Simulation summary

cubic NeIr₄P₁₂ (space group Im-3), element: Ne
functional: PBEsol, harmonic
Ne RMS thermal displacement per Cartesian direction at 298 K from PBEsol: 0.121 angstrom